{"compound": "non-crystalline In-Zn oxide of metal composition In:Zn = 2:1", "system": "In atom (bonded to 5 O; to 6 O without the defect; 2.38 Å from the defect) at an O vacancy (charge +2; the missing O was bonded to 4 In; nearest metals In at 2.4 Å, In at 2.4 Å, In at 2.7 Å, In at 2.9 Å and Zn at 3.6 Å)", "method": "LAK on r2SCAN geometries", "remark": "such values missed their lab check, which had only other elements; a learned potential made the glass", "¹¹⁵In quadrupolar coupling constant C_Q [MHz]": 310}
{"compound": "non-crystalline In-Zn oxide of metal composition In:Zn = 5:1", "system": "In atom (neighbours O at 2.06, 2.18 and 2.18 Å; H at 1.71 Å; nearest metal In at 3.39 Å; 1.71 Å from the defect) at interstitial H (charge -1; as H on metal; nearest metals In at 1.7 Å, In at 2.5 Å, In at 3.1 Å, In at 3.3 Å and In at 3.4 Å)", "method": "LAK on r2SCAN geometries", "remark": "such values missed their lab check, which had only other elements; a learned potential made the glass; usually not the lowest form at this charge; includes a lasting rearrangement of the glass", "¹¹⁵In quadrupolar coupling constant C_Q [MHz]": -470, "EFG asymmetry parameter η": 0.08}
{"compound": "In-Ga-Zn oxide (amorphous, 3:2:1 metal atomic ratio)", "system": "In atom (bonded to 5 O; to 6 O without the defect; 2.17 Å from the defect) at an O vacancy (charge 0; the missing O was bonded to 2 In, 1 Ga and 1 Zn; nearest metals Zn at 1.5 Å, Ga at 1.7 Å, In at 2.2 Å, In at 2.7 Å and In at 3.2 Å)", "method": "LAK on r2SCAN geometries", "remark": "such values missed their lab check, which had only other elements; a learned potential made the glass", "¹¹⁵In quadrupolar coupling constant C_Q [MHz]": 212}